{"formula": "cubic ZnS", "case": "under +6.75% shear between [110] and [001]", "experiment": "unstrained ZnS (zincblende, F-43m): electronic permittivity = 5.07; unstrained ZnS (β, F-43m): refractive index = 2.4", "xc": "BLYP+D3(BJ)", "lowest optical phonon at the zone centre (negative if imaginary) [cm⁻¹]": 274.2, "mean electronic relative permittivity": 5.925, "long-wavelength refractive index (mean over directions)": 2.434}
{"formula": "BaPd2", "sg": "P6/mmm", "xc": "PET-OMat-S (machine-learned potential)", "lowest optical phonon at the zone centre (negative if imaginary) [cm⁻¹]": 70.59}
{"formula": "monoclinic CsRbH2S2", "sg": "Pm", "case": "biaxially strained by -0.75% in the (100) plane", "xc": "PET-OMat-S (machine-learned potential)", "lowest optical phonon at the zone centre (negative if imaginary) [cm⁻¹]": 35.30}
{"formula": "Cs5AgCl4", "sg": "I4/mmm", "case": "+0.8% uniaxial strain along [001]", "xc": "PET-MAD-S 1.6 (machine-learned potential)", "lowest optical phonon at the zone centre (negative if imaginary) [cm⁻¹]": 17.21}
{"formula": "AgScO2", "sg": "R-3m", "xc": "DFT (r2SCAN)", "lowest optical phonon at the zone centre (negative if imaginary) [cm⁻¹]": -335.5}
{"formula": "orthorhombic Ca2PF", "sg": "Pmmn", "case": "biaxially strained by +3% in the (001) plane", "xc": "PBEsol+D3", "lowest optical phonon at the zone centre (negative if imaginary) [cm⁻¹]": 93.23}
{"formula": "monoclinic In2Al3GaAs4P2", "sg": "Cm", "case": "under 4 GPa", "xc": "DFT (PBEsol)", "lowest optical phonon at the zone centre (negative if imaginary) [cm⁻¹]": 23.28}
{"formula": "B1 ZnO", "case": "+1% strain along the [001] axis, no transverse cell relaxation", "xc": "hybrid DFT (HSE06)", "lowest optical phonon at the zone centre (negative if imaginary) [cm⁻¹]": 200.7}
{"formula": "monoclinic Y-Lu-Co compound Y3LuCo4", "sg": "Cm", "case": "under 2.5 GPa", "xc": "DFT (r2SCAN)", "lowest optical phonon at the zone centre (negative if imaginary) [cm⁻¹]": 84.99}
{"formula": "tetragonal AsSeO", "sg": "I4/mmm", "xc": "MACE-MPA-0 (machine-learned potential)", "lowest optical phonon at the zone centre (negative if imaginary) [cm⁻¹]": -212.3}
{"formula": "rhombohedral scandium yttrium sulfide ScYS3", "sg": "R3c", "xc": "DFT (PBEsol)", "lowest optical phonon at the zone centre (negative if imaginary) [cm⁻¹]": 90.83, "mean electronic relative permittivity": 7.592, "long-wavelength refractive index (mean over directions)": 2.755, "birefringence (extraordinary less ordinary index)": 0.001}
{"formula": "Cd2Hg2SeS2Te", "sg": "Pm", "case": "+2% uniaxial strain along [010], other dimensions held", "xc": "Stillinger-Weber (force field)", "lowest optical phonon at the zone centre (negative if imaginary) [cm⁻¹]": 51.83}
{"formula": "Ga4PAs3", "sg": "Amm2", "xc": "DFT (PBEsol)", "lowest optical phonon at the zone centre (negative if imaginary) [cm⁻¹]": 59.29, "mean lattice thermal conductivity at 300 K [W/(m K)]": 31.18, "mean lattice thermal conductivity at 300 K with a single isotope of each element [W/(m K)]": 31.71}
{"formula": "monoclinic Zn2SnTe2Se2", "sg": "P2", "case": "under 6 GPa", "xc": "DFT (PBEsol)", "lowest optical phonon at the zone centre (negative if imaginary) [cm⁻¹]": 40.48}
{"formula": "monoclinic ScSb2S4Br", "sg": "C2/m", "xc": "BEEF-vdW", "lowest optical phonon at the zone centre (negative if imaginary) [cm⁻¹]": 35.05}
{"formula": "Cr3C", "sg": "Immm", "xc": "hybrid DFT (HSE06)", "lowest optical phonon at the zone centre (negative if imaginary) [cm⁻¹]": 161.9}